Calculated properties

r2SCAN with spin-orbit coupling predicts that Cs3Au3Bi2 (R-3m) (temperature: 300, doping: 20) has a transport effective mass of electrons for n = 10²⁰ cm⁻³ at 300 K of 0.75 m_0, a power factor S²σ at optimal electron doping at 300 K for a relaxation time of 10 fs of 12.9 μW/(cm K²), a best-axis power factor S²σ at optimal electron doping at 300 K for a relaxation time of 10 fs of 24.4 μW/(cm K²), an inertial (conductivity) effective mass at 300 K with 10²⁰ holes/cm³ of 0.86 m_0, a maximum p-type power factor at 300 K (τ = 10 fs) of 16.6 μW/(cm K²) and a best-axis power factor S²σ at optimal hole doping at 300 K for a relaxation time of 10 fs of 20.7 μW/(cm K²).